Within DFT-LDA, a free-standing 2D crystal of monoclinic ScBi2SbSe6 (space group Cm) (1L nanosheet) (remark: doubtful: it includes the strain energy of another functional's geometry) is found to have an E_f of -0.6 eV/atom.
Within r²SCAN, Ag7Cu (space group P4/mmm) is found to have a unit cell dimension a of 2.874 angstrom, a lattice constant c of 16.04 angstrom, a density ρ of 10.26 g cm⁻³, an average nearest-neighbour interatomic distance of 2.803 angstrom and a minimum atomic pair distance r_min of 2.684 angstrom.
Within DFT-LDA, the point defect P_S (next to 3 Bi) in monoclinic ScBiS3 (space group P2_1/m) (1 in every 24 substituted) is found to have a total spin magnetic moment of the cell of 1 μ_B and a max. atomic spin moment m_s of 0.678 μ_B.
Within r2SCAN+rVV10, a neutral F vacancy (2-fold site) in CsPb2F5 (space group I4/mmm) (32-atom cell) is found to have a total spin magnetic moment of the cell of 1 μ_B.